borophosphosilicate glass with three B and two P to 14 Si (modelled as Si28B6P4O75), reaction B-O + H2 → B-H + H-O of one molecule with one B-O bond, at one 1.37 Å bond picked for a low transition state, with the attacked B bonded to 3 O, and the leaving O to 1 B and 1 Si at an angle of 129° to the bond, with the molecule beside it, before it reacts | r²SCAN+rVV10 (remark: the glass is a bond-switching model) | B(attacked)–O(leaving) distance 1.37 Å | B–H distance (attacked atom to the molecule's attacking atom) 2.16 Å | distance between the attacking H of the molecule and the transferred H 0.74 Å | d(O_leaving–H_transferred) 2.25 Å